First-principles data

C10H8ClN3 (space group P-1) by PBEsol+D3 (remark: doubtful) → harmonic mean of the directional hole effective masses 4.512 m_0
I₂Br (space group #5) by GLLB-SC (remark: doubtful) → harmonic mean of the directional hole effective masses 1.024 m_0
Ca3MgW4O16 (space group C2) by DFT-PBEsol (remark: doubtful) → harmonic mean of the directional hole effective masses 2.588 m_0
LaH2Br (space group R-3m) by DFT (LDA) → harmonic mean of the directional hole effective masses 0.540 m_0
C₃H₃N₇O₃ (space group #2), biaxial ε∥ = +0.8%, (100) plane by rVV10 (remark: doubtful) → harmonic mean of the directional hole effective masses 3.885 m_0
Ca₃Zn₂CdS₃Se₃ (space group #8) by DFT-r2SCAN → harmonic mean of the directional hole effective masses 0.541 m_0
ThZrTiO₆ (space group #8), uniaxial strain ∥ [100]: -0.8% by DFT-r2SCAN → harmonic mean of the directional hole effective masses 1.573 m_0, E_strained − E_unstrained 0.398 meV per atom, uniaxial stress σ (positive in tension) -1.184 GPa
Rb₃NbO₄ (space group #121), biaxial ε∥ = +3%, (100) plane by SCAN+rVV10 (remark: doubtful) → harmonic mean of the directional hole effective masses 4.176 m_0
PbBi3Fe3TiO12 (space group R3) by DFT-r2SCAN (remark: doubtful) → harmonic mean of the directional hole effective masses 1.413 m_0
chalcopyrite CuAlS2 (space group I-42d), +2.25% shear strain between [100] and [001] by DFT-PBEsol → harmonic mean of the directional hole effective masses 0.651 m_0, E_strained − E_unstrained 1.397 meV per atom, shear component of the stress tensor 1.098 GPa [expt.: unstrained CuAlS2 (I-42d): hole mass = 1.1 m_e (single crystal, heavy holes, topmost valence band V1, from exciton translation mass 1.0-1.3, exciton reflectivity analysis)]
MgCdZn4O6 (space group Cm) by DFT-r2SCAN → harmonic mean of the directional hole effective masses 0.665 m_0
C10H16N2O8Pd (space group P1), at 0.5 GPa by rVV10 (remark: doubtful) → harmonic mean of the directional hole effective masses 9.289 m_0